Simulation summary

* α-quartz SiO2(0001) with 9.7 geminal OH groups per nm², etch step (*O)2Si(OH)2 + HF(g) + MeOH(g) → (*O)2SiF(OH) + CH3OH(g) + H2O(g) (HF replacing OH, with MeOH as the proton's relay), 1.44 nm² cell: RPBE//r2SCAN+rVV10 (remark: not checked against measurements) co-adsorption energy of both molecules before reaction (negative if bound) -0.49 eV, reaction energy (from the separated reactants to the separated products) -0.15 eV, reaction energy (from the separated reactants to the separated products, at the best site found) -0.20 eV, reaction energy (from the separated reactants to the adsorbed products, before desorption) -0.53 eV, desorption energy of both gaseous products 0.37 eV